Calculated properties

With r2SCAN meta-GGA, we obtain for an extra In atom in amorphous Zr2Al2O7 (charge +3, mean over cells' lowest sites) (remark: this method missed its lab check; a learned potential made the glass) a shortest interatomic distance from In of 2.06 Å.